Computed values

Within DFT (r2SCAN), iron replacing manganese (Fe(Mn)) in β-Mn2V2O7 (substitution level 1/6) (remark: not the ground state; doubtful: the moment doesn't fit the electron count, so bands are partly filled on this k-mesh) is found to have a cell spin magnetic moment of 29.27 Bohr magnetons and a maximum site-projected spin moment of 3.972 Bohr magnetons. Within PBE0, As substituting for S (site 1 of 2) in ZrSnS2Se2 (P3m1) (12.5% As) (remark: doubtful) is found to have a cell spin magnetic moment of 0.499 Bohr magnetons and a maximum site-projected spin moment of 0.096 Bohr magnetons. A neutral nitrogen monovacancy (VN) (5-fold site) in Ca3BN3 (P4/mmm) (28-atom supercell) was studied in DFT (r2SCAN) (remark: doubtful), where its cell spin magnetic moment equals 1 Bohr magnetons. Within DFT (PBE), nitrogen replacing oxygen (NO) (4-fold site) in monoclinic ZrO2 (P21/c) (substitution level 1/16) is found to have a cell spin magnetic moment of 0.999 Bohr magnetons. Hg substituting for B in w-BN (P63mc) (1 in 18) was studied in PW91, where its cell spin magnetic moment equals 0.999 Bohr magnetons and its maximum site-projected spin moment equals 0.159 Bohr magnetons. Cobalt replacing osmium (CoOs) in B20 OsSi (doped with 12.5% cobalt) was studied in DFT (PBE), where its cell spin magnetic moment equals 1 Bohr magnetons and its maximum site-projected spin moment equals 0.753 Bohr magnetons. A neutral Sn vacancy (site 3 of 4) in Sn4Si3GeO16 (Imm2) (24-atom cell) was studied in DFT (PBE), where its cell spin magnetic moment equals 3.969 Bohr magnetons and its maximum site-projected spin moment equals 0.475 Bohr magnetons. Within vdW-DF2, nitrogen replacing oxygen (NO) (next to 2 Ta) in TaNbO5 (Pm) (substitution level 1/20) is found to have a cell spin magnetic moment of 1 Bohr magnetons and a maximum site-projected spin moment of 0.775 Bohr magnetons. A neutral germanium monovacancy (VGe) in ordered Ge1.5Si1.5N4 (P-6) (42-atom supercell) was studied in r2SCAN+D3(BJ)-ATM, where its cell spin magnetic moment equals 4 Bohr magnetons and its maximum site-projected spin moment equals 0.675 Bohr magnetons. Within DFT (PBEsol), a neutral nitrogen monovacancy (VN) (site 1 of 5) in ordered In0.2Al0.8N (R3m) (40-atom supercell) (remark: doubtful) is found to have a cell spin magnetic moment of 0.241 Bohr magnetons and a maximum site-projected spin moment of 0.023 Bohr magnetons. Within LAK, C substituting for N (site 4 of 4) in InB5N6 (Cm) (16.7% C) is found to have a cell spin magnetic moment of 1 Bohr magnetons and a maximum site-projected spin moment of 0.370 Bohr magnetons. K substituting for Ba (12-fold site) in Ba3SrNb2O9 (P-3m1) (1 in 6) was studied in WC (remark: doubtful: the moment doesn't fit the electron count, so bands are partly filled on this k-mesh), where its cell spin magnetic moment equals 0.854 Bohr magnetons and its maximum site-projected spin moment equals 0.120 Bohr magnetons. Within DFT (LDA), Sn substituting for In in InAl3O6 (R3) (1 in 4) (remark: doubtful: the moment doesn't fit the electron count, so bands are partly filled on this k-mesh) is found to have a cell spin magnetic moment of 0.500 Bohr magnetons and a maximum site-projected spin moment of 0.162 Bohr magnetons. Magnesium replacing aluminum (MgAl) in wurtzite AlN (substitution level 1/18) was studied in DFT (r2SCAN), where its cell spin magnetic moment equals 0.969 Bohr magnetons and its maximum site-projected spin moment equals 0.171 Bohr magnetons. A neutral barium monovacancy (VBa) in Ba2ZrTiO6 (Fm-3m) (30-atom supercell) was studied in DFT (PBE), where its cell spin magnetic moment equals 1.986 Bohr magnetons and its maximum site-projected spin moment equals 0.126 Bohr magnetons. Gallium replacing nickel (GaNi) in NiO (R-3m) (substitution level 1/14) was studied in PBE+U (remark: doubtful: the moment doesn't fit the electron count, so bands are partly filled on this k-mesh), where its cell spin magnetic moment equals 1.219 Bohr magnetons and its maximum site-projected spin moment equals 1.706 Bohr magnetons. Fluorine replacing oxygen (FO) in TiSiO4 (F-43m) (doped with 6.25% fluorine) was studied in vdW-DF2, where its cell spin magnetic moment equals 1 Bohr magnetons and its maximum site-projected spin moment equals 0.686 Bohr magnetons. Iron replacing zinc (FeZn) (site 1 of 2) in ordered Mg0.2Zn0.8O (Imm2) (doped with 12.5% iron) was studied in rev-vdW-DF2+U, where its cell spin magnetic moment equals 4 Bohr magnetons and its maximum site-projected spin moment equals 3.725 Bohr magnetons. Within DFT (r2SCAN), Y substituting for Ba (5-fold site) in Ba2S3 (I41md) (25% Y) (remark: doubtful) is found to have a cell spin magnetic moment of 0.500 Bohr magnetons and a maximum site-projected spin moment of 0.146 Bohr magnetons. Within RPBE, a neutral arsenic monovacancy (VAs) (site 1 of 2) in Al3PAs2 (P3m1) (54-atom supercell) (remark: doubtful) is found to have a cell spin magnetic moment of 0.968 Bohr magnetons. Aluminum replacing silicon (AlSi) (site 1 of 2) in HfSiO4 (P21) (substitution level 1/4) was studied in DFT (r2SCAN), where its cell spin magnetic moment equals 1 Bohr magnetons and its maximum site-projected spin moment equals 0.163 Bohr magnetons. Within PBE+D3(BJ), tantalum replacing tin (TaSn) (site 2 of 2) in Ti2Sn2S7Se (P3m1) (substitution level 1/6) (remark: doubtful) is found to have a cell spin magnetic moment of 0.380 Bohr magnetons and a maximum site-projected spin moment of 0.071 Bohr magnetons. A neutral germanium-on-tellurium antisite (GeTe) in alpha-GeTe (R3m) (32-atom supercell) was studied in DFT (PBE) (remark: doubtful), where its cell spin magnetic moment equals 0.245 Bohr magnetons and its maximum site-projected spin moment equals 0.019 Bohr magnetons. Within DFT (r2SCAN), silicon replacing boron (SiB) in RbMgBO3 (P63/mmc) (substitution level 1/6) is found to have a cell spin magnetic moment of 1 Bohr magnetons and a maximum site-projected spin moment of 0.236 Bohr magnetons. A neutral indium monovacancy (VIn) (site 1 of 2) in ScIn2AlO6 (R3) (40-atom supercell) was studied in DFT (r2SCAN), where its cell spin magnetic moment equals 3 Bohr magnetons and its maximum site-projected spin moment equals 0.507 Bohr magnetons. Phosphorus replacing carbon (PC) in 3C-SiC (F-43m) (substitution level 1/27) was studied in DFT (LDA) (remark: doubtful), where its cell spin magnetic moment equals 0.004 Bohr magnetons and its maximum site-projected spin moment equals 0.000 Bohr magnetons. A neutral strontium monovacancy (VSr) in SrAu2O4 (I41/a) (28-atom supercell) was studied in DFT (r2SCAN), where its cell spin magnetic moment equals 2 Bohr magnetons and its maximum site-projected spin moment equals 0.148 Bohr magnetons. Within DFT (PBE), antimony replacing palladium (SbPd) in K2PdCl4 (P4/mmm) (substitution level 1/4) is found to have a cell spin magnetic moment of 1 Bohr magnetons and a maximum site-projected spin moment of 0.271 Bohr magnetons. Arsenic replacing sulfur (AsS) in MgCo2S4 (Fd-3m) (substitution level 1/16) was studied in DFT (PBEsol) (remark: doubtful), where its cell spin magnetic moment equals 0.431 Bohr magnetons and its maximum site-projected spin moment equals 0.085 Bohr magnetons. Chlorine replacing oxygen (ClO) (site 3 of 3) in double perovskite Ca3WO6 (doped with 8.33% chlorine) was studied in DFT (LDA), where its cell spin magnetic moment equals 0.949 Bohr magnetons and its maximum site-projected spin moment equals 0.509 Bohr magnetons. Within DFT (PBE), a neutral silicon-on-iron antisite (SiFe) in L21 Co2FeSi (32-atom supercell) is found to have a cell spin magnetic moment of 39.65 Bohr magnetons and a maximum site-projected spin moment of 2.807 Bohr magnetons. A neutral zinc monovacancy (VZn) in ordered Mg0.5Zn0.5O (C2/m) (48-atom supercell) was studied in DFT (LDA) (remark: doubtful: the moment doesn't fit the electron count, so bands are partly filled on this k-mesh), where its cell spin magnetic moment equals 0.657 Bohr magnetons and its maximum site-projected spin moment equals 0.074 Bohr magnetons.